First-principles data

Task: estimate the r²SCAN with HSE06 band edges result for the carbon interstitial in HfZrO₄ in P-1 (chemically ordered alloy) (remark: a lower state may be missing; an unsure finite-size correction; the host's gap may be too narrow).
Answer: (2+/4+) thermodynamic transition level above the valence band edge 2.13 eV and (2+/4+) thermodynamic transition level below the conduction band edge 3.25 eV

Q: What does DD-r²SCAN give for Ti on Hf's site in HfO2 in Pca21 (in its lowest form at each charge) (remark: not checked against measurements)?
A: The (2−/1−) thermodynamic transition level above the valence band edge is 5.58 eV, the linear pressure coefficient of ε(-1/-2) − E_VBM is 34 meV/GPa and the rate of change with pressure of EC − ET for the (-1/-2) level is -23 meV/GPa.

Q: What does r²SCAN+rVV10 + spin-orbit coupling give for Sb_W in free-standing monolayer 2H-WS₂ (remark: such values missed their lab check)?
A: The (0/1+) thermodynamic transition level above the valence band edge is -0.16 eV, the (0/1+) thermodynamic transition level below the conduction band edge is 1.87 eV, the vacuum-referenced (+1/0) charge transition level is -5.89 eV, the (1−/0) thermodynamic transition level above the valence band edge is 0.75 eV, the (1−/0) thermodynamic transition level below the conduction band edge is 0.96 eV and the vacuum-referenced (0/-1) charge transition level is -4.98 eV.

Task: estimate the dielectric-dependent range-separated hybrid r²SCAN result for Te replacing one P atom in isolated phosphorene (remark: such values missed their lab check).
Answer: (0/1+) thermodynamic transition level above the valence band edge 0.70 eV, (0/1+) thermodynamic transition level below the conduction band edge 1.45 eV, vacuum-referenced (+1/0) charge transition level -5.06 eV, (1−/0) thermodynamic transition level above the valence band edge 1.82 eV, (1−/0) thermodynamic transition level below the conduction band edge 0.33 eV and vacuum-referenced (0/-1) charge transition level -3.94 eV

Task: estimate the DD-RSH-CAM result for the iron interstitial in B-Ta₂O₅ (remark: a lower state may be missing; less sure for a partly filled d or f shell; this method missed its lab check).
Answer: (2+/3+) thermodynamic transition level above the valence band edge 3.67 eV and (2+/3+) thermodynamic transition level below the conduction band edge 1.99 eV

Task: estimate the r²SCAN+rVV10 result for substitutional Br on the Te site in freestanding GaTe monolayer (remark: such values missed their lab check).
Answer: (0/1+) thermodynamic transition level above the valence band edge 1.26 eV, (0/1+) thermodynamic transition level below the conduction band edge 0.59 eV, vacuum-referenced (+1/0) charge transition level -4.28 eV, (1−/0) thermodynamic transition level above the valence band edge 1.58 eV, (1−/0) thermodynamic transition level below the conduction band edge 0.27 eV and vacuum-referenced (0/-1) charge transition level -3.96 eV

Q: What does HISS give for a vacancy of In in CuAu-I ordered InGaAs2 in P-4m2 (net spin 1 μB at charge 0 and 2 μB at charge -1) (remark: this method missed its lab check)?
A: The (1−/0) thermodynamic transition level above the valence band edge is 0.00 eV and the (1−/0) thermodynamic transition level below the conduction band edge is 0.94 eV.

Q: What does DD-r²SCAN give for a native carbon interstitial neighboring the hydrogen interstitial in 4H-SiC (lowest formation energy configuration for each q) (remark: not checked against measurements)?
A: The (1−/0) thermodynamic transition level above the valence band edge is 2.83 eV, the linear pressure coefficient of ε(0/-1) − E_VBM is -5 meV/GPa and the rate of change with pressure of EC − ET for the (0/-1) level is 8 meV/GPa.